α-cristobalite SiO2(101) slab with 4.9 single Si–OH groups per square nanometer of surface, reaction Ga-O-H* + SiCl4 → Ga-O-SiCl3* + HCl (next cycle's ligand exchange; following O-H* + GaMe3 → O-GaMe2* + CH4 and then O-GaMe2* + H2O → O-GaMe(OH)* + CH4 and then O-GaMe(OH)* + H2O → O-Ga(OH)2* + CH4; the grafted Ga is bonded to one O and one OH of the surface), computational cell spanning 1.63 nm^2 by RPBE//r2SCAN+rVV10 (remark: r2SCAN+rVV10 missed its lab check on barriers; a lower path may exist; the saddle covers only part of the step; the starting surface has a lower form) -> transition-state energy above the adsorbed reactants 0.35 eV, saddle-point energy relative to the reactant asymptote 0.58 eV, E(TS) − E(adsorbed products) 0.82 eV, overall ΔE‡ including the desorption step (greatest rise from any state to any that follows it) 0.58 eV
Si(100)-(2×1), with one NH2 and one H on each dimer, and every NH2 on the same side of the row, etch step (*Si)2(*SiH)Si(NH2) + HCl(g) → (*Si)2(*SiH)SiCl + NH3(g) (HCl replacing NH2), 1.18 nm² cell by RPBE//r2SCAN+rVV10 (remark: r2SCAN+rVV10 missed its lab check on barriers; a higher saddle may lie on the way; a proton is already shared or passed in the adsorbed state; the saddle covers only a later part of the step) -> intrinsic activation barrier (referenced to the adsorbed reactants) 0.41 eV
clean adatom-covered Ge(111)-(2×2) surface, reaction GeH3C4H9(g) → GeH2C4H9* + H* (dissociative adsorption; GeH2C4H9 goes to the Ge adatom and H to the Ge rest atom) at an adatom and the nearest rest atom (bare Ge and bare Ge), 1.66 nm² simulation cell by RPBE//r2SCAN+rVV10 (remark: r2SCAN+rVV10 missed its lab check on barriers) -> transition-state energy relative to the adsorbed state 1.15 eV, ΔETS with reactants at infinite separation as reference 1.48 eV, barrier for the reverse reaction 1.80 eV, overall energy barrier (largest rise from any state to a later one) 1.48 eV